[r2SCAN] Au2SnAs in R-3m: imaginary part of the interband dielectric function at 0.5 eV = 90, imaginary part of the interband dielectric function at 0.75 eV = 61, imaginary part of the interband dielectric function at 1 eV = 75, imaginary part of the interband dielectric function at 1.25 eV = 52, imaginary part of the interband dielectric function at 1.5 eV = 40, imaginary part of the interband dielectric function at 2 eV = 22
[r2SCAN+rVV10] rhombohedral TaS2 (tantalum disulfide) in #166: imaginary part of the interband dielectric function at 3 eV = 3.1, imaginary part of the interband dielectric function at 5 eV = 4.7